DFT results

Calculations on a (001) slab of barium zinc chloride BaZnCl$_4$ (#60) (film thickness 3.4 Å) with vdW-DF2 yield an E$_{vac}$ − E$_{VBM}$ of 7.60 eV.